Crystal  Case  Method  Remark  Result
an N dangling bond (backed by two Si) near the interface of Si3N4 on GaN(1-100)  3.4 Å into the amorphous Si3N4 from interface 2  TASK  one site in one model; shallow levels aren't counted  stable charge state at the VBM of GaN 1 e; lowest-energy charge state with the Fermi level at the GaN CBM -1 e
non-polar orthorhombic (Pbcn) HfO2 with Al on 3.12% of the cation sites, Y on 3.12% of the cation sites and compensating vacancies on 1.56% of the O sites  stress-free, one quasi-random Hf30AlYO63 cell  r²SCAN  not checked against measurements  shortest pseudocubic lattice parameter 4.924 Å; intermediate pseudocubic lattice parameter 5.214 Å; longest cell edge in the pseudocubic setting 5.707 Å
interstitial oxygen in amorphous indium gallium zinc oxide (In:Ga:Zn = 3:2:1)  site in which it sits as a peroxide ion with charge 0, the two O atoms having In neighbours at 2.28, 2.43, 2.49 Å and at 2.14, 2.20, 2.43 Å respectively  HSE06 (relaxed in HSE06)  a learned potential made the glass; not checked against measurements, and a related check on crystals missed; one site in one model  ε(0/2-) − Ev 1.09 eV
amorphous gallium-zinc oxide (1:5 Ga:Zn)  Zn atom (bonded to 4 O; 3.15 Å from the defect) at an O vacancy (charge 0; the missing O was bonded to 1 Ga and 3 Zn; nearest metals Ga at 1.5 Å, Zn at 1.6 Å, Zn at 2.7 Å, Zn at 2.8 Å and Zn at 3.1 Å)  LAK on r2SCAN geometries  such values missed their lab check; a learned potential made the glass  zinc-67 quadrupolar coupling C_Q -7.8 MHz